Simulation summary

Li3S3Sc2Te3Y [P31m], +1.6% (10-10) biaxial strain, out-of-plane dimension fixed by r²SCAN (remark: without LO-TO splitting) => highest optical phonon frequency at Γ 355 cm⁻¹